Co4Nb4Si7 (I4/mmm): theory against experiment

### Lattice constant a
| source | value | notes |
|---|---|---|
| GGA-PBE | 12.58 Å | calculated |
| experiment | 12.557 Å | Co4Zr4Ge7 type |

### Lattice constant c
| source | value | notes |
|---|---|---|
| GGA-PBE | 4.993 Å | calculated |
| experiment | 4.981 Å | Co4Zr4Ge7 type |